{"formula": "BaCd2N2", "sg": "P-3m1", "xc": "HISS+SOC", "calculated band gap [eV]": 1.28}
{"formula": "Hf4AgSnN2", "sg": "P-6m2, #187", "xc": "DFT-r2SCAN", "density [g/cm³]": 12.33, "mean distance to the nearest neighbour [Å]": 2.431, "lattice constant a [Å]": 3.236, "lattice constant c [Å]": 14.38, "mean distance from the Ag site to its 12 nearest neighbours [Å]": 3.105}
{"formula": "Heusler TiRu2Sn", "sg": "Fm-3m", "xc": "DFT-HSE06", "calculated band gap [eV]": 0.70}
{"formula": "Zr3RhIn3Ge2", "sg": "P-62m, #189", "xc": "DFT-PBEsol", "calculated band gap [eV]": 0.00}